First-principles data

compound	space group	system	method	result
sphalerite (zinc sulfide)	-	point defect Mo$_{\mathrm{i}}$	r²SCAN	distance from the Mo atom to its nearest neighbour, S (charge +3) 2.61 Å; distance from the Mo atom to its nearest neighbour, Zn (charge +2) 2.55 Å; distance from the Mo atom to its nearest neighbour, Zn (charge +1) 2.53 Å; distance from the Mo atom to its nearest neighbour, Zn (charge 0) 2.51 Å
galena (PbS)	Fm-3m	Mo on Pb's site	r2SCAN+rVV10	distance from the Mo atom to its nearest neighbour, S (charge +4) 2.42 Å; displacement of the Mo atom from the lattice site (charge +4) 0.01 Å; distance from the Mo atom to its nearest neighbour, S (charge +3) 2.49 Å; displacement of the Mo atom from the lattice site (charge +3) 0.00 Å; distance from the Mo atom to its nearest neighbour, S (charge +2) 2.53 Å; displacement of the Mo atom from the lattice site (charge +2) 0.04 Å
ordered ZnSe$_{0.25}$S$_{0.75}$	P$\bar{4}$3m, #215	point defect Mo$_{\mathrm{i}}$, alloy with ordered site occupancies	HSE06	distance from the Mo atom to its nearest neighbour, S (charge +3) 2.58 Å; distance from the Mo atom to its nearest neighbour, S (charge +2) 2.61 Å; distance from the Mo atom to its nearest neighbour, Zn (charge +1) 2.62 Å; distance from the Mo atom to its nearest neighbour, Zn (charge 0) 2.57 Å